{"formula": "Ta₂Ge", "sg": "Pnma", "case": "neutral Ta vacancy", "xc": "r2SCAN", "E_vac (least electronegative species) [eV]": 2.00, "net magnetic moment of the vacancy supercell relative to the pristine supercell [μ_B]": 0.00}
{"formula": "MgB9N", "sg": "R-3m", "case": "neutral Mg vacancy", "xc": "r2SCAN", "E_vac (least electronegative species) [eV]": 2.99, "net magnetic moment of the vacancy supercell relative to the pristine supercell [μ_B]": 0.83}